Simulation summary

Task: estimate the HSE06 result for Hf-site Y complexed with Hf-site Si (Y_Hf–Si_Hf) in monoclinic HfO₂ (charge 0, spin 1/2, about C1 symmetry, nucleus: Y with 7 O at 2.14 to 2.77 Å, part of the defect, 4.58 Å from the atom with the most spin) (remark: a lower, rearranged state exists).
Answer: N↑ − N↓ in the atom's Voronoi cell 0.003 electrons and p contribution to the site's PAW-sphere spin magnetisation 0.003 electrons

Q: What does r2SCAN on HSE06 geometries give for Mg on Hf's site next to W on Hf's site in HfZrO4 (Pc) (polar orthorhombic phase, Hf and Zr in alternate (001) planes, charge -1, spin 1/2, about C1 symmetry, nucleus: Hf with 7 O at 2.03 to 2.26 Å, 3.81 Å from the atom with the most spin)?
A: The N↑ − N↓ in the atom's Voronoi cell is 0.003 electrons.